Computed values

A neutral P-on-Ga antisite (next to 3 As and 1 P) in Ga8PAs6Sb [Pmm2] (32-atom cell, from the pure elements) was studied in PET-OMAD-S (machine-learned potential), where its defect formation energy equals 2.09 eV.

A neutral titanium self-interstitial in TiWC$_{2}$ [P$\bar{6}$m2] (supercell size: 32 atoms, reference: pure elements) was studied in DFT (PBE) (remark: doubtful: it includes the strain energy of another functional's geometry), where its defect formation energy equals 2.79 eV.

A neutral missing lead atom in rocksalt lead monosulfide (sulfur-rich, 32 atoms/cell) was studied in DFT (PBEsol), where its defect formation energy equals 1.25 eV.

Within DFT (PBE), a neutral Lu vacancy in LuPd3 [Pm-3m] (32-atom cell, Lu-rich) (remark: doubtful: it includes the strain energy of another functional's geometry) is found to have a defect formation energy of 5.17 eV.

Neutral vanadium on the chromium site in V$_{2}$Cr$_{2}$O$_{7}$ [C2/m] (supercell size: 33 atoms, reference: pure elements) was studied in DFT (PBE), where its defect formation energy equals -0.73 eV.

A neutral Li interstitial in HfWO5 [Pmc21] (28-atom cell, from the pure elements) was studied in DFT-LDA (remark: doubtful: it includes the strain energy of another functional's geometry), where its defect formation energy equals -1.16 eV.

Neutral phosphorus on the arsenic site in GaInPAs [Pmm2] (supercell size: 32 atoms, reference: pure elements) was studied in DFT (PBE) (remark: doubtful: it includes the strain energy of another functional's geometry), where its defect formation energy equals -0.15 eV.

A neutral missing vanadium atom in V$_{2}$Ta Laves phase [Fd$\bar{3}$m] (tantalum-rich, 24 atoms/cell) was studied in DFT (PBE), where its defect formation energy equals 2.42 eV.

A neutral antimony self-interstitial in AlGa$_{2}$As$_{2}$Sb [P3m1] (supercell size: 24 atoms, reference: pure elements) was studied in DFT (PBE) (remark: doubtful), where its defect formation energy equals 3.10 eV.

A neutral missing gallium atom (site 1 of 3) in a sheet of GaSe (gallium monoselenide) (gallium-rich, 36 atoms/cell) was studied in PET-OMat-S (machine-learned potential), where its defect formation energy equals 1.70 eV.

Within rev-vdW-DF2, neutral selenium on the bismuth site (site 6 of 6) in Bi$_{3}$TeSe$_{2}$ [P3m1] (supercell size: 36 atoms, reference: pure elements) is found to have a defect formation energy of 1.76 eV.

Neutral tungsten on the niobium site in WNbS$_{4}$ [P$\bar{6}$m2] (supercell size: 24 atoms, reference: pure elements) was studied in optB86b-vdW (remark: doubtful: it includes the strain energy of another functional's geometry), where its defect formation energy equals 0.57 eV.

Within vdW-DF, a neutral missing magnesium atom (site 1 of 3) in CdMgSSe [Pmm2] (supercell size: 24 atoms, reference: pure elements) (remark: doubtful: it includes the strain energy of another functional's geometry) is found to have a defect formation energy of 4.32 eV.

Within MACE-MPA-0 (machine-learned potential), a neutral missing ruthenium atom in Ru$_{3}$YB$_{2}$ [P6/mmm] (supercell size: 36 atoms, reference: pure elements) is found to have a defect formation energy of 2.19 eV.

Within r²SCAN+rVV10, a neutral missing nickel atom in NiCoSi$_{4}$ [R$\bar{3}$m] (supercell size: 24 atoms, reference: pure elements) (remark: doubtful: it includes the strain energy of another functional's geometry) is found to have a defect formation energy of 3.01 eV.

Within DFT (PBEsol), a neutral tellurium self-interstitial in CdGdCsTe$_{3}$ [Cmcm] (supercell size: 36 atoms, reference: pure elements) is found to have a defect formation energy of 1.36 eV.